Computed values

Crystal; System; Theory; Remark; Result
amorphous In-Ga-Zn-O (In:Ga:Zn = 2:1:1); "O atom (bonded to 2 In and 1 Ga; 3.30 Å from the defect) at an O vacancy (charge +2; the missing O was bonded to 3 In and 1 Zn; nearest metals Zn at 2.1 Å, In at 2.2 Å, In at 2.8 Å, In at 2.9 Å and Ga at 3.1 Å)"; LAK on r2SCAN geometries; "such values missed their lab check; a learned potential made the glass; includes a lasting rearrangement of the glass"; ¹⁷O quadrupolar coupling constant C_Q 4.55 MHz
CH3CHNHCH3(a) → CH3CNHCH3(a) + H(a) on the Ru(0001) facet; -; RPBE//rev-vdW-DF2; not checked against measurements; reaction energy for separately adsorbed reactants and products -0.20 eV
the gas-phase dissociative ionization e⁻ + WHF3 → WHF2 + F⁺ + 2 e⁻; -; CCSD(T)//ωB97X-D3(BJ); "not checked against measurements; a ground state's spin is unsure"; minimum energy thermochemically required for the reaction at 0 K 22.85 eV
TiO2 in the rutile structure with Ti partially replaced by In and V (1 and 1, respectively, in 8 formula units); energetically most favorable arrangement found, no external stress, P1 space group, axes of the rutile parent cell with a ≤ b, single-domain fixed-cell response at 0 K; r2SCAN+rVV10 with PBEsol's Born charges and ε∞; "this method missed its lab check; the cell is polar, so this may be a frozen ferroelectric's response; undoped rutile TiO2 comes out much too soft"; "static relative permittivity ε_r (lowest principal value) 49.5; middle eigenvalue of ε_static 61.5; largest principal zero-frequency dielectric constant 70.6"